Calculated properties

crystal; symmetry; case; method; remark; specific surface energy [J/m²]
Na₃LaCl₆; R3̄, no. 148; (112̄0) slab, 10.5 Å slab; GGA-PBEsol; -; 0.3
La₃Pt₃P₂; Cmcm, no. 63; (0 0 1) slab, 7.7 Å slab; PET-OMAD-S (machine-learned potential); -; 1.0
GdAlO₃ perovskite; -; (1 0 0) slab, 5.3 Å slab; rigid-ion Morse (force field); -; 1.5
ScTlGeBr6; P312; (11-20) surface, 7.0 Å film; SevenNet-l3i5 (machine-learned potential); -; 0.1
Mg₂AuAg; Fm3̄m, no. 225; (1 1 0) slab, 11.5 Å slab; r²SCAN; -; 0.9
Ru₂CoCuAl₂; P4/mmm, no. 123; (1 1 0) slab, 8.2 Å slab; SevenNet-0 (machine-learned potential); -; 2.2
Sr₂MnO₃Cl; P4/nmm, no. 129; (1 0 0) slab, 3.9 Å slab; HSE; doubtful: it includes the strain energy of another functional's geometry; 0.7
TiWO₅; Cm, no. 8; (0 1 0) slab, 9.4 Å slab; r²SCAN; -; 0.9
B₄P₂AsSb; Cm, no. 8; (0 1 0) slab, 6.7 Å slab; GGA-PBEsol; -; 1.6
Au₂CuZn₄; R3̄m, no. 166; (0001) slab, 13.6 Å slab; HSEsol; doubtful: it includes the strain energy of another functional's geometry; 0.9
Ca₂CuO₃; Immm, no. 71; (1 0 0) slab, 6.5 Å slab; HSEsol; doubtful: it includes the strain energy of another functional's geometry; 1.4
TaMoN; P4/nmm; (110) surface, 6.5 Å film; HSE; doubtful: it includes the strain energy of another functional's geometry; 2.7
Pd6SiSb2; P-62m; (10-10) surface, 12.1 Å film; MACE-MPA-0 (machine-learned potential); -; 0.8
NiAuSn₂; Pmmn, no. 59; (0 1 0) slab, 9.0 Å slab; HSE03; doubtful: it includes the strain energy of another functional's geometry; 0.7
Rh₄Pd; Immm, no. 71; (0 0 1) slab, 13.5 Å slab; r²SCAN; -; 2.6
SrAu₂Ge₂; P4/nmm, no. 129; (1 1 0) slab, 8.9 Å slab; r²SCAN; -; 0.8
TiCo₂Sn; P4/mmm, no. 123; (1 1 0) slab, 8.7 Å slab; PET-OMat-S (machine-learned potential); -; 1.0
ordered InAs₀.₂Sb₀.₈; R3̄m, no. 166; (112̄0) slab, 6.3 Å slab; GGA-PBEsol; -; 0.5
Fe₄Rh₅Zn; P4/mmm, no. 123; (1 0 1) slab, 11.6 Å slab; HISS; doubtful: it includes the strain energy of another functional's geometry; 2.3
VRh₄Pt₄; I4/mmm, no. 139; (1 1 0) slab, 11.5 Å slab; PET-MAD-S 1.6 (machine-learned potential); -; 2.0
YbSn3; Pm-3m; (111) surface, 5.3 Å film; SevenNet-l3i5 (machine-learned potential); -; 0.3
BaPdAs; P6̄m2, no. 187; (112̄0) slab, 8.6 Å slab; r2SCAN+SOC; -; 0.9
Ir2Co4Pt; Imm2; (100) surface, 5.2 Å film; GGA-PBEsol; -; 2.9
BaAgI₃; C2/m, no. 12; (0 0 1) slab, 10.2 Å slab; optB88-vdW; doubtful: it includes the strain energy of another functional's geometry; 0.3